At the LDA level, monoclinic K2 La1 O4 Y1 (space group P2/m) (remark: doubtful) shows a CBM effective mass of 0.74 m₀. According to r²SCAN, trigonal Co1 F6 Pt1 (space group P-31c) (remark: doubtful) has a CBM effective mass of 2.01 m₀.